Computed values

Within r2SCAN, La₂Cu₂Au₃ in Cmcm is found to have an absorption of a small sphere in water (400 to 700 nm) of 23 μm²/μm³ and an absorption of a small sphere in water (700 to 1350 nm) of 5.4 μm²/μm³.
Within r2SCAN, Mg₂ZnGa₅ in Pbam is found to have an absorption of a small sphere in water (400 to 700 nm) of 4.2 μm²/μm³ and an absorption of a small sphere in water (700 to 1350 nm) of 1.0 μm²/μm³.
TaPd₉In₂ in P4/mmm was studied in r2SCAN, where its absorption of a small sphere in water (400 to 700 nm) equals 13 μm²/μm³ and its absorption of a small sphere in water (700 to 1350 nm) equals 2.7 μm²/μm³.
Within r2SCAN, Nb₂Te in C2/m is found to have an absorption of a small sphere in water (400 to 700 nm) of 12 μm²/μm³ and an absorption of a small sphere in water (700 to 1350 nm) of 4.7 μm²/μm³.
Within r2SCAN, CeScSi in I4/mmm is found to have an absorption of a small sphere in water (400 to 700 nm) of 16 μm²/μm³ and an absorption of a small sphere in water (700 to 1350 nm) of 4.9 μm²/μm³.
Within r2SCAN, Ba₂CaPt₇Al₂ in R3̄m is found to have an absorption of a small sphere in water (400 to 700 nm) of 20 μm²/μm³ and an absorption of a small sphere in water (700 to 1350 nm) of 4.9 μm²/μm³.
Pd₈AlTe₂ in C2/m was studied in r2SCAN, where its absorption of a small sphere in water (400 to 700 nm) equals 20 μm²/μm³ and its absorption of a small sphere in water (700 to 1350 nm) equals 5.5 μm²/μm³.
Y6PtSe2S3 in C2/m was studied in r2SCAN, where its absorption of a small sphere in water (400 to 700 nm) equals 34 μm²/μm³ and its absorption of a small sphere in water (700 to 1350 nm) equals 8.7 μm²/μm³.
Within r2SCAN, SmRh₂B₂C in I4/mmm is found to have an absorption of a small sphere in water (400 to 700 nm) of 15 μm²/μm³ and an absorption of a small sphere in water (700 to 1350 nm) of 6.8 μm²/μm³.
Within r2SCAN+rVV10, TiSbSe4 in C2/m is found to have an absorption of a small sphere in water (400 to 700 nm) of 11 μm²/μm³ and an absorption of a small sphere in water (700 to 1350 nm) of 6.1 μm²/μm³.
RhPtZnAl in F4̄3m was studied in r2SCAN, where its absorption of a small sphere in water (400 to 700 nm) equals 20 μm²/μm³ and its absorption of a small sphere in water (700 to 1350 nm) equals 7.3 μm²/μm³.
Y₆GeAs₂S₃ in C2/m was studied in r2SCAN, where its absorption of a small sphere in water (400 to 700 nm) equals 13 μm²/μm³ and its absorption of a small sphere in water (700 to 1350 nm) equals 17 μm²/μm³.